Simulation summary

Crystal; Symmetry; System; Functional; Remark; Result
GaAl2P3; Pm; Si substituting for P (site 4 of 6), 1 in 12; HSE06; doubtful: it includes the strain energy of another functional's geometry; substitutional energy 2.49 eV
Rb2MgClBr3; Immm; (100) surface, 10.0 Å film; PBEsol; -; surface formation energy 0.18 J/m^2
LiInSi2O6 pyroxene(0 0 1) surface; -; film thickness 5.1 Å; HSE06; -; calculated energy gap 2.96 eV
F7 Lu2 Tl1(1 0 0) surface; #65; film thickness 3.4 Å; r²SCAN; -; surface formation energy 0.57 J/m^2
Ba2CuGa3Ge4; C222; -; r²SCAN; -; c-axis lattice parameter 10.18 Å
americium monoantimonide (AmSb); #166; Pb at the Sb position (Pb_{Sb}), on 1 of 14 sublattice sites; r²SCAN; -; "mean density of states in a window of roughly ±0.4 eV centred on EF 1.828 states/eV per atom; total spin magnetic moment of the cell 0.000 μ_B; largest single-site spin moment (m_max) 6.527 μ_B"
Fe8 Sn1(1 0 1) surface; #139; film thickness 12.9 Å; HSE06; -; work function 3.76 eV
Al4 Co1 Pt2(0001) surface; #166; film thickness 20.3 Å; LDA (VWN); -; calculated energy gap 0.00 eV
Al5 Fe6 Mn1; -; slab model of the (010) surface, slab thickness ca. 12 Å, Miller indices {110} in the underlying cubic lattice, Sn substitution at the outermost Al positions; PBEsol; -; "average nearest-neighbor distance ⟨dNN⟩ 2.430 Å; separation of the outermost nuclei along the surface normal 11.99 Å; minimum distance d_min from a substitution site to any atom in the rest of the slab 2.594 Å"
Pd1 Pt1 Sc1 Zr1(1 1 0) surface; #216; film thickness 9.3 Å; HSE06; doubtful: it includes the strain energy of another functional's geometry; surface formation energy 1.28 J/m^2
Ba2 Cu1 Pt1; #160; -; r²SCAN; -; V/N 37.0 Å^3/atom
As1 Mn1 O1 Zn1; #129; neutral As-on-Mn antisite (As_{Mn}), 32-atom host supercell; r²SCAN; -; "mean density of states in a window of roughly ±0.4 eV centred on EF 0.278 states/eV per atom; spin polarization around the Fermi energy 16.45 %; total spin magnetic moment of the cell 5.402 μ_B; largest single-site spin moment (m_max) 4.135 μ_B"